| formula | case | method | remark | transition-state energy referenced to the reactants at infinite separation [eV] | activation energy from the adsorbed state [eV] |
|---|---|---|---|---|---|
| amorphous SiO2 with 4.1 OH per nm² | reaction O-[C3H9Si]* + Ru(EtCp)2 → O-Ru(EtCp)* + [C3H9Si]EtCp (Ru(EtCp)2 = bis(ethylcyclopentadienyl)ruthenium) at a full inhibitor layer of (dimethylamino)trimethylsilane (bound by SiMe3(NMe2) + H* → SiC3H9* + C2H7N; 2.8 per nm²), less one molecule per cell,, 1.45 nm² cell | rev-vdW-DF2//r²SCAN+rVV10 | not checked against measurements; a higher saddle may lie on the way; from a constrained structure, not a true saddle; one patch of a glass that a learned potential made; the slab has a lower form | 3.25 | 3.93 |